When a free-standing (101) film of 6 cation layers cut from tetragonal (P42/nmc) Hf0.5Zr0.5O2 (indexed on a 3.6 × 3.6 × 5.2 Å cell, Hf and Zr in alternate planes, bare, doped with 2 Dy for Hf and 1 O vacancy per 45 Å² cell, dopants in the second cation layer) is calculated with PBEsol on r2SCAN+rVV10 geometries (remark: not checked against measurements), the solution energy per Dy, taking up bixbyite Dy₂O₃ and giving off monoclinic HfO₂ is -0.731 eV per Dy and the change in vacuum-level offset upon doping (face nearer the dopants minus far face) is -1.01 eV.
When a substrate-free HfO₂ film 6 cation layers thick, cut parallel to the (001) plane of the monoclinic P21/c crystal (2×1 supercell, non-passivated, 2 Dy_Hf and 1 V_O in each 53 Å² cell, dopants placed in the outermost cation layer) is calculated with LDA on r2SCAN+rVV10 geometries (remark: not checked against measurements), the solution energy per Dy, taking up bixbyite Dy₂O₃ and giving off monoclinic HfO₂ is -0.479 eV per Dy and the change in vacuum-level offset upon doping (face nearer the dopants minus far face) is -0.63 eV.
We ran LDA on r2SCAN+rVV10 geometries on an unsupported 6-cation-layer (100) slab cleaved from ferroelectric o-ZrO₂ (Pca21) (polar axis c, 1×2 cell, bare, 2 Dy for Zr and 1 O vacancy per 51 Å² cell, dopants in the middle layers) (remark: not checked against measurements; the doped film is only metastable; includes a rearrangement of a face) and found that its solution energy per Dy, taking up bixbyite Dy₂O₃ and giving off monoclinic ZrO₂ is 0.448 eV per Dy and its vacuum-level step change abs(ΔE_vac(doped) − ΔE_vac(undoped)) is 0.28 eV.